Simulation summary

* P₂TiY (space group R3̄m, No. 166): DFT-PBEsol C13 84.08 GPa, C33 185.5 GPa, C44 98.80 GPa, unscreened plasma energy averaged over polarisation directions 4.236 eV, intraband plasma energy for polarisation parallel to the basal plane 4.046 eV, unscreened plasma frequency along c 4.592 eV
* AlLa₂Rh₃ (space group R3̄m, No. 166): DFT-PBEsol (ρλ)_ab 21.02 10⁻¹⁶ Ω m², product of resistivity and electron mean free path along the c direction 16.71 10⁻¹⁶ Ω m², Voigt-Reuss-Hill Poisson ratio ν_VRH 0.341, longitudinal sound speed in the polycrystalline material 4.493 km/s, transverse sound velocity vt of the polycrystalline aggregate 2.208 km/s, θD from elastic constants 278.8 K
* C₂GaV₃ (space group P6₃/mmc, No. 194): PET-OMAD-S (machine-learned potential) lowest q = 0 optical phonon frequency ν_opt (minus sign if imaginary) 80.59 cm-1
* Al₂Fe₆Ga₃V (space group Immm, No. 71): DFT-r2SCAN (remark: doubtful: it relaxed to a cell whose proportions differ from the given one's by over 8%) net spin moment 1.0 μB per atom
* Ca₄CuZn (space group P4/mmm, No. 123), with the lattice vectors of Ca₄AuZn: DFT (LDA) D(E) averaged from about 0.2 eV below to about 0.2 eV above EF 0.942 states/eV per atom
* AlIn2GaTe2SeS (space group Cm): HSE06+D3(BJ) calculated band-gap energy 1.4 eV
* N₂OV₆ (space group P3̄1m, No. 162): DFT-PBEsol lowest q = 0 optical phonon frequency ν_opt (minus sign if imaginary) 197.4 cm-1, 300 K lattice-scattering resistivity in the basal plane 21.80 micro-ohm cm, phonon resistivity ρph parallel to c at T = 300 K 17.53 micro-ohm cm, total EPC strength λ 0.440, mean free path of electrons at 300 K 4.384 nm
* BaCuTe₂ (space group I4̄m2, No. 119): LDA (VWN) D(E) averaged from about 0.2 eV below to about 0.2 eV above EF 0.555 states/eV per atom, average electron speed at the Fermi level 3.883 10⁵ m/s